{"compound": "Na3Ag2", "space_group": "P4/mmm", "system": "+3% shear strain between [100] and [001]", "method": "PET-OMAD-S (machine-learned potential)", "energy relative to the unstrained cell [meV/atom]": 0.795, "shear stress [GPa]": 0.351}
{"compound": "Ti-W compound TiW₂", "space_group": "Cmmm", "system": "under biaxial strain of -1.5% in the (001) plane", "method": "EAM (force field)", "energy relative to the unstrained cell [meV/atom]": 10.41, "mean in-plane stress, positive in tension [GPa]": -6.968}
{"compound": "rhombohedral GeTe", "system": "under biaxial strain of +2.25% in the (0001) plane", "method": "DFT-PBE", "energy relative to the unstrained cell [meV/atom]": 7.370, "mean in-plane stress, positive in tension [GPa]": 1.826}
{"compound": "rock-salt NSc", "space_group": "Fm-3m", "system": "+3% strain applied along the [001] axis", "method": "DFT-r2SCAN", "energy relative to the unstrained cell [meV/atom]": 10.44, "uniaxial stress, positive in tension [GPa]": 9.287}
{"compound": "Al₃AsP₂", "space_group": "P3m1", "system": "-2.4% strain applied along the [0001] axis", "method": "GFN1-xTB (tight binding)", "energy relative to the unstrained cell [meV/atom]": 4.503, "uniaxial stress, positive in tension [GPa]": -2.788}
{"compound": "t-HfO₂", "system": "under biaxial strain of +2% in the (001) plane", "method": "DFT-PBEsol", "energy relative to the unstrained cell [meV/atom]": 15.48, "mean in-plane stress, positive in tension [GPa]": 11.56}
{"compound": "BiCl₂CuS", "space_group": "Cmcm", "system": "ε = -3% along [010], all other strain components zero", "method": "MACE-MPA-0 (machine-learned potential)", "energy relative to the unstrained cell [meV/atom]": 2.326, "uniaxial stress, positive in tension [GPa]": -1.171}
{"compound": "alpha-Co", "space_group": "P6₃/mmc", "system": "under biaxial strain of -1% in the (0001) plane", "method": "MACE-MPA-0 (machine-learned potential)", "energy relative to the unstrained cell [meV/atom]": 3.006, "mean in-plane stress, positive in tension [GPa]": -4.579}
{"compound": "CSi", "space_group": "P3m1", "system": "+3% strain applied along the [0001] axis", "method": "PET-OMat-S (machine-learned potential)", "energy relative to the unstrained cell [meV/atom]": 14.45, "uniaxial stress, positive in tension [GPa]": 14.44}
{"compound": "Ge₃N₈Zr₃", "space_group": "R3", "system": "under biaxial strain of +1.6% in the (0001) plane", "method": "SevenNet-l3i5 (machine-learned potential)", "remark": "doubtful: it relaxed to a cell whose proportions differ from the given one's by over 8%", "energy relative to the unstrained cell [meV/atom]": 4.610, "mean in-plane stress, positive in tension [GPa]": 3.369}
{"compound": "Rh-Pt compound RhPt", "space_group": "R-3m", "system": "under biaxial strain of -4.5% in the (10-10) plane", "method": "SevenNet-l3i5 (machine-learned potential)", "energy relative to the unstrained cell [meV/atom]": 75.55, "mean in-plane stress, positive in tension [GPa]": -18.35}
{"compound": "Re₂S₃Se₃W", "system": "2D slab, biaxially strained in plane by -2%", "method": "PET-OMAD-S (machine-learned potential)", "energy relative to the unstrained cell [meV/atom]": 12.20, "mean in-plane stress, positive in tension [N/m]": -3.402}